Computed values

| Compound | System | Theory | Remark | Result |
|---|---|---|---|---|
| Zn_Si point defect close to the interface of amorphous SiO2 on amorphous InGaZnO4 | d = 1.0 Å from interface 1 into a-SiO2, local coordination 4 × O | HISS | one site in one model; shallow levels aren't counted; includes a wider rearrangement of the stack | stable charge state q at EF = EV (amorphous InGaZnO4) 2 e; stable charge state with the Fermi level at the conduction band minimum of a-InGaZnO4 -2 e |
| an O vacancy with added N near the interface of amorphous Al2O3 on amorphous InGaZnO4 | 0.7 Å into the amorphous InGaZnO4 from interface 2 | HISS | one site in one model; shallow levels aren't counted; the passivant doesn't stay bonded at the defect; includes a wider rearrangement of the stack; a more oxidized form may be more stable; its depth differs with its charge | stable charge state q at EF = EV (amorphous InGaZnO4) 5 e |